DFT results

Crystal, Case, Functional, Remark, ¹⁷O quadrupolar coupling constant C_Q [MHz], EFG asymmetry parameter η
amorphous InGaZnO₄ cooled from the melt at 270 K/ps, "O atom (bonded to 3 In and 1 Zn; 3.04 Å from the defect) at an O vacancy holding two H (charge 0; as two H on metals; the missing O was bonded to 2 In, 1 Ga and 1 Zn; nearest metals Ga at 1.8 Å, In at 2.2 Å, In at 2.3 Å, Zn at 2.3 Å and In at 3.6 Å)", r²SCAN, such values missed their lab check; a learned potential made the glass, 3.54, 0.36